DFT results

crystal, space group, case, theory, remark, result
SnTe (tin telluride), -, "2D form, in-plane uniaxial ε = +1.5%, ⊥ shortest lattice translation, other dimensions kept constant", HSE06@PBE, "doubtful: the k-points may have missed a band edge, or a crossing of bands", ionization energy 4.1 eV
GeSiO4, Cmmm, biaxially strained by -0.8% in the (001) plane, HSE06@PBE, -, calculated band gap 4.7 eV
Ga5AlN6 (gallium aluminum nitride), P3m1, biaxially strained by -1.5% in the (0001) plane, HSE06@PBE, -, calculated band gap 3.5 eV
TiSe2, -, "sheet, +1.2% biaxial strain in its plane", GGA-PBE, -, DOS within ~0.2 eV of E_F 0.276 states/eV per atom; strain energy E_s 2.111 meV atom⁻¹; mean in-plane 2D stress (positive = tensile) 0.896 N/m